BaCuGe3Sr (No. 69) was studied in DFT-r2SCAN, where its avg. Bader vol. (Ba) equals 27.2 Å^3, its avg. Bader vol. (Sr) equals 20.8 Å^3, its avg. Bader vol. (Cu) equals 20.7 Å^3 and its avg. Bader vol. (Ge) equals 27.8 Å^3.
Within r2SCAN+rVV10, Br10Mg3Rb4 (No. 139) is found to have a formation enthalpy of -1.85 eV atom⁻¹.
Within DFT-r2SCAN, GaHfIr2 (No. 123) is found to have an interband part of Im ε(ω) at a photon energy of 0.5 eV of 10, an interband part of Im ε(ω) at a photon energy of 0.75 eV of 9.5, an interband part of Im ε(ω) at a photon energy of 1 eV of 10, an interband part of Im ε(ω) at a photon energy of 1.25 eV of 13, an interband part of Im ε(ω) at a photon energy of 1.5 eV of 21 and an interband part of Im ε(ω) at a photon energy of 2 eV of 13.
Within DFT-r2SCAN, Pd9Sb2Ti (No. 123) is found to have a DOS at the Fermi level (SOC included) of 0.58 per eV per atom.